First-principles data

Task: estimate the r2SCAN+rVV10 with HSE06 band edges result for cubic IrP$_{3}$ (110) with an orthorhombic RuB$_{2}$ (110) overlayer (remark: this method failed a lab check: a barrier's change between two metals on one substrate).
Answer: n-type barrier height 1.09 eV and p-type barrier height -0.397 eV

Task: estimate the r2SCAN+rVV10 with HSE06 band edges result for tetragonal InGaP$_{2}$ (100) [zincblende (110)] with a face-centered cubic Au (110) overlayer (remark: this method failed a lab check: a barrier's change between two metals on one substrate).
Answer: n-type barrier height 1.02 eV and p-type barrier height 0.762 eV

Q: What does r2SCAN+rVV10 with HSE06 band edges give for Ag(111) on LaAlO3(10−14) (rhombohedral perovskite structure)?
A: The n-type barrier height is 1.59 eV.

Task: estimate the r2SCAN with HSE06 band edges result for Ru$_{2}$Si/InGaP$_{2}$ (110) (remark: this method failed a lab check: a barrier's change between two contacts on one III–V crystal; this method failed a lab check: a barrier's change between two nitrides or other such compounds on Si or Ge).
Answer: n-type barrier height 0.552 eV and p-type barrier height 1.18 eV